LiSc5S8 (space group C2/m) | DFT-r2SCAN | calculated density: 2.87 g cm⁻³ | E_compound − E_competing phases: 38 meV/atom | cohesive energy: 5.35 eV atom⁻¹
ScIrAs (space group No. 62) | DFT-r2SCAN | calculated density: 10.51 g cm⁻³ | cohesive energy: 5.73 eV atom⁻¹ | electronic density of states at the Fermi level N(E_F): 0.52 per eV per atom